First-principles data

## HfF4 in amorphous form, ligand transfer F* + Hhfac → hfac* + HF, which hands hfac to a top Hf atom (originally bonded to 6 F), 1.39 nm² surface cell
ωB97M-V//r2SCAN+rVV10 results
remark: not checked against measurements; one site of one small amorphous model
pre-reaction adsorption energy, negative for a bound state: -1.47 eV
reaction energy before product desorption, relative to the separated reactants: -0.07 eV
energy change of reaction at infinite separation of reactants and products, using the lowest-energy form of the surface found: -0.68 eV